First-principles data

## BaGe2NiSn (I4mm), (100) slab, 4.6-Å-thick slab
r2SCAN meta-GGA results
electronic density of states near the Fermi level (within about 0.2 eV): 0.625 states/eV per atom

## InGa3Te2Se2 (P3m1), neutral Ga-on-Te antisite (site 1 of 4), 48-atom cell, from the pure elements
r²SCAN+D3(BJ) results
formation energy E_f: 2.42 eV

## Ga3PdSr2 (P-6m2), neutral H in an interstitial position, 24 atoms per supercell
DFT-LDA results
electronic density of states near the Fermi level (within about 0.4 eV): 0.515 states/eV per atom

## InBi (P-6m2), Hg substituting for In, 1 in 18
r2SCAN meta-GGA results
remark: doubtful
substitutional energy: -0.36 eV

## tetragonal triuranium silicide, (101) slab, 9.7-Å-thick slab
HSE03 results
calculated band gap Eg: 0.00 eV
experimental value: bulk U3Si (I4/mcm): band gap 0 eV (metallic, no gap)

## YBiO3 (R3c), Sb substituting for Bi, 1 in 6
HSE06 hybrid DFT results
substitutional energy: -0.20 eV

## zirconium monosulfide (P4/nmm), Li substituting for Zr, doped with 12.5% lithium
r2SCAN meta-GGA results
electronic density of states near the Fermi level (within about 0.4 eV): 0.469 states/eV per atom

## HfPt4S4Se6 (C2/m), two-dimensional structure, 1 monolayer
r2SCAN meta-GGA results
VBM depth below vacuum: 5.94 eV

## ordered Mg2Sn0.5Ge0.5O4 (F-43m)
r2SCAN meta-GGA results
shear sound speed (polycrystalline): 4.310 km/s
Debye temperature derived from elastic moduli: 649.8 K

## Rb2ScSbTe4 (P2/m)
PET-OMAD-S+D3(BJ) (machine-learned potential) results
K0: 35 GPa

## VPd (Pnma)
MEAM (force field) results
modulus of rigidity (Hill average): 59.22 GPa
aggregate Young's modulus Y (VRH): 162.9 GPa
Poisson's ratio νH in the Hill approximation: 0.375
longitudinal sound velocity vl (polycrystalline): 5.702 km/s
shear sound speed (polycrystalline): 2.549 km/s
Debye temperature derived from elastic moduli: 352.5 K

## AsAuSn (C2), (100) slab, 13.3-Å-thick slab
HSE06 hybrid DFT results
remark: doubtful
work function φ: 4.99 eV

## Ba2GeO2Te2 (P21/m)
GGA-PBEsol results
volume: 25.3 Å3/atom

## ordered Mg0.625Zn0.375O (Pm)
sX-LDA results
calculated largest gap near EF: 4.582 eV
calculated E_LUMO − E_HOMO: 4.582 eV

## In3LaY2 (P4/mmm), Hg substituting for In (14-fold site), 1 out of 12
GGA-PBEsol results
substitutional energy: -0.12 eV

## Rh3Zn2Zr (P-3m1), neutral vacant Zn site (site 1 of 3), supercell size: 36 atoms, reference: pure elements
PET-OMat-S (machine-learned potential) results
formation energy E_f: 2.55 eV